| compound | symmetry | case | functional | remark | result | observed |
|---|---|---|---|---|---|---|
| AuCuSn2 | P-3m1 | (10-10) surface, 3.7 Å film | DFT-PBEsol | doubtful | density of states within about 0.2 eV of the Fermi energy 0.534 states/eV per atom | - |
| IrCoCu2Al4 | P4mm | - | DFT (r2SCAN) | - | density of states within about 0.4 eV of the Fermi energy 0.206 states/eV per atom; degree of spin polarisation around E_F 23.42 %; largest atomic spin magnetic moment 0.919 Bohr magnetons | - |
| chalcopyrite AgGaS2 (110) | I-42d | 4.0 Å film | DFT (LDA) | doubtful: it includes the strain energy of another functional's geometry | γ_surf 0.5 J/m2 | - |
| SnPtS2Se2 | Pm | I_Se center (next to 1 Pt and 2 Sn), 1 in 8 | DFT (LDA) | - | calculated largest spacing between adjacent energy levels near the Fermi level 0.411 eV; calculated energy of the lowest unoccupied state relative to the highest occupied state 0.000 eV | - |
| Si3GeSn2 (100) | Imm2 | 8.2 Å film, hydrogen-capped | DFT-PBEsol | - | electron affinity 3.7 eV | - |
| inverse spinel Cd2SnO4 | Imma | neutral Cd_i center, 28-atom cell, from the pure elements | DFT-PBEsol | - | formation energy E_f 1.7 eV | - |
| Zn2SSe | Cm | - | Stillinger-Weber (force field) | - | average volume per atom 21 Å^3/atom | - |
| baddeleyite-type TiO2 | P21/c | - | DFT-PBEsol | - | lattice parameter a 4.784 Å; b-axis length 4.866 Å; unit-cell parameter c 5.005 Å; volumetric mass density 4.624 g/cm3; average distance from each atom to its closest neighbor 1.914 Å; lattice parameter β (conventional cell) 100.0 deg | density = 4.72 g/cm³ (akaogiite) |